Calculated properties

With r2SCAN, we obtain for a neutral N vacancy (site 4 of 4) in Ti5NbC2N4 (P3m1) (48-atom cell) an average nearest-neighbor outward relaxation at the defect site of 0.054 angstrom.